Calculated properties

1. monoclinic HfO2 (P21/c), Lu on Hf's site, charge 0, spin 1/2, about C1 symmetry, nucleus: O with 2 Hf at 2.00 to 2.09 Å and 1 Lu at 2.14 Å, 2.86 Å from the atom with the most spin: r2SCAN on HSE06 geometries (remark: a lower, rearranged state exists) electric quadrupole interaction constant eQV_zz/h of O-17 1.19 MHz, ∫(ρ↑ − ρ↓) dV over the atom's Voronoi cell 0.040 electrons
2. a-GaZnO (Ga:Zn = 1:5), Zn atom (bonded to 4 O; to 5 O without the defect; 3.65 Å from the defect) at an O vacancy holding two H (charge 0; as two H on metals; the missing O was bonded to 1 Ga and 3 Zn; nearest metals Ga at 1.8 Å, Zn at 2.0 Å, Zn at 2.7 Å, Zn at 2.8 Å and Zn at 3.1 Å): LAK on r2SCAN geometries (remark: such values missed their lab check; a learned potential made the glass) ⁶⁷Zn quadrupolar coupling constant C_Q 13.1 MHz
3. W at the Σ7 (321)[-111] symmetric tilt grain boundary in fcc Cu, one solute atom per 0.96 nm²: DFT (r2SCAN) (remark: this method missed its lab check) min E_seg vs. substitutional solute in bulk Cu (E_seg < 0: segregation favored) -0.53 eV
4. As1 Ga1 (F-43m, cubic), interstitial Ni atom at the As-type core of the Frank partial of vacancy character, b = 1/3⟨111⟩, ξ = ⟨110⟩, SF plane (111), best core geometry from the search, supercell length 16.0 Å per defect along the line: dielectric-dependent r2SCAN hybrid on r2SCAN geometries (remark: the same calculation in r2SCAN missed its lab check in Si; the clean core has a lower form, which was corrected for; includes the potential of a charged line, which depends on the cell) binding energy to the dislocation (positive = attractive) for a mid-gap Fermi level, charge state +1 at the core and 0 in the bulk 1.29 eV
5. N dangling bond bonded to two Si, close to the interface of Si₄O₅N₂ on (001) Si, 3.7 Å into the amorphous Si4O5N2 from interface 2, total charge +1, reaction: N-H → bare N + H on a nearby anion: HSE06 + transition-state theory with a kT/h prefactor (remark: one path at one site in one model; a carrier stays in the bands, so the reacting atoms have another charge; not checked against measurements) log₁₀ of the forward reaction rate (s⁻¹) including zero-point energy at 125 °C -23.4, log₁₀ of the forward reaction rate (s⁻¹) including zero-point energy at 400 °C -8.3
6. 4H-SiC, S replacing C complexed with S replacing C, 4H polytype, charge +1, spin 1/2, on the hexagonal site of C and the quasi-cubic site of C, about Cs symmetry, nucleus: S with 4 Si at 2.17 to 2.55 Å, part of the defect, 3.36 Å from the atom with the most spin: r2SCAN on HSE06 geometries ³³S quadrupolar coupling constant CQ 10.4 MHz, ∫(ρ↑ − ρ↓) dV over the atom's Voronoi cell 0.002 electrons
7. cubic Y₂O₃, Zr replacing Y, charge 0, spin 1/2, on the Y site with 6 O at a mean 2.28 Å, about C3 symmetry, nucleus: Zr with 6 O at 2.17 to 2.25 Å, part of the defect and with the most spin: hybrid DFT (HSE06) (remark: hardly checked against measurements for such a metal; the orbital term is left out, and may be large; the isotropic part lacks core polarization) anisotropic component (A∥ − A_iso)/2 of the ⁹¹Zr hyperfine tensor -10.1 MHz
8. Pca2₁ ZrO₂ with 6.25% La on cation sites, compensated by vacancies on 1.56% of O sites, (001) layer under equibiaxial strain of -3%, one Zr₃₀La₂O₆₃ special quasi-random cell, domain-wall-free switching with interchange of spacer and polar sublayers: r2SCAN+rVV10 (remark: not checked against measurements) ferroelectric switching energy barrier 54.5 meV per formula unit, E_reversed − E_initial (dopants fixed in place) 47.4 meV per formula unit, ferroelectric polarization Ps along c, half of the total reversal 2P_s 58.3 μC/cm²